First-principles data

1. B2 CoAl (space group Pm-3m), +3.6% shear strain between [110] and [001]: GW (G0W0@PBEsol) density of states within about 0.2 eV of the Fermi energy 0.418 states/eV per atom, avg. Fermi velocity vF 2.538 10⁵ m/s
2. cubic TiV4W (space group No. 216): PBEsol V/N 14.0 Å³/atom